Ba2Au7Zn (space group No. 115) by r2SCAN → distance between nearest gold atoms 2.67 Å, shortest Au–Zn distance 2.70 Å, shortest Ba–Au distance 3.50 Å
LaY3Mg2 (space group P4/mmm) by r2SCAN → shortest Y–Mg distance 3.29 Å, shortest La–Y distance 3.68 Å
Rb8As2Te (space group No. 71) by r²SCAN+rVV10 → shortest Rb–As distance 3.52 Å, distance between nearest rubidium atoms 3.59 Å, shortest Rb–Te distance 3.67 Å
Cs3Cr2Cl9 (space group No. 194) by r²SCAN+U+rVV10 → shortest Cr–Cl distance 2.29 Å, shortest Cs–Cl distance 3.56 Å
TlInBrCl (space group No. 160) by r²SCAN+rVV10 → shortest In–Cl distance 3.17 Å, shortest Tl–Cl distance 3.19 Å, shortest In–Br distance 3.26 Å
NbRe (space group No. 221) by r2SCAN → shortest Nb–Re distance 2.76 Å
C3H5N7O5 (space group No. 4) by r²SCAN+rVV10 → shortest H–N distance 1.03 Å, shortest C–H distance 1.08 Å, shortest C–O distance 1.22 Å, shortest O–N distance 1.22 Å, shortest C–N distance 1.31 Å
ZnSc2S4 (space group No. 62) by r2SCAN → shortest Zn–S distance 2.26 Å, shortest Sc–S distance 2.55 Å
Ba5Ag2In (space group No. 140) by r2SCAN → distance between nearest silver atoms 2.91 Å, shortest Ba–Ag distance 3.53 Å, shortest Ba–In distance 3.79 Å
Sr2Co2Ge2C (space group C2/m) by r2SCAN → shortest Co–C distance 1.74 Å, shortest Co–Ge distance 2.36 Å, shortest Sr–C distance 2.80 Å
Sc12Co6Cu (space group No. 204) by r2SCAN → distance between nearest cobalt atoms 2.14 Å, shortest Sc–Co distance 2.47 Å, shortest Sc–Cu distance 3.14 Å
PrDyYb2S6 (space group No. 11) by r²SCAN+rVV10 → shortest Yb–S distance 2.63 Å, shortest Dy–S distance 2.68 Å, shortest Pr–S distance 2.92 Å
Zr3Rh4Si4 (space group No. 71) by r2SCAN → shortest Rh–Si distance 2.37 Å, shortest Zr–Si distance 2.83 Å
Cs2HgIBr3 (space group No. 11) by r²SCAN+rVV10 → shortest Hg–Br distance 2.64 Å, shortest Hg–I distance 2.74 Å, shortest Cs–Br distance 3.59 Å
LaCe2Y3S6 (space group C2/m) by r2SCAN → shortest Y–S distance 2.76 Å, shortest Ce–S distance 2.90 Å, shortest La–S distance 2.92 Å
La6Rh2In (space group No. 12) by r2SCAN → shortest La–Rh distance 2.54 Å, shortest La–In distance 3.43 Å
Y8SiBi5 (space group I-4) by r²SCAN+rVV10 → shortest Y–Si distance 2.91 Å, shortest Y–Bi distance 3.09 Å
Mg4Co7As6 (space group No. 229) by r2SCAN → shortest Co–As distance 2.40 Å, shortest Mg–Co distance 2.73 Å
Zr3CoNiRhAl3 (space group No. 174) by r2SCAN → shortest Ni–Al distance 2.43 Å, shortest Zr–Co distance 2.69 Å, shortest Rh–Al distance 2.70 Å
TlNiP3O9 (space group No. 146) by r²SCAN+U → shortest P–O distance 1.49 Å, shortest Ni–O distance 2.06 Å, shortest Tl–O distance 2.82 Å
La3Ag2Ga3 (space group No. 63) by r2SCAN → distance between nearest gallium atoms 2.53 Å, shortest Ag–Ga distance 2.70 Å, shortest La–Ga distance 3.16 Å, shortest La–Ag distance 3.19 Å
Ag2ZnSbS4 (space group No. 82) by r2SCAN → shortest Zn–S distance 2.34 Å, shortest Sb–S distance 2.53 Å, shortest Ag–S distance 2.55 Å
Ti5TaIn2 (space group No. 139) by r2SCAN → shortest Ti–Ta distance 2.81 Å, distance between nearest titanium atoms 2.81 Å, shortest Ti–In distance 2.94 Å
TlInTiF6 (space group No. 8) by r²SCAN+U → shortest Ti–F distance 1.85 Å, shortest In–F distance 2.50 Å, shortest Tl–F distance 2.81 Å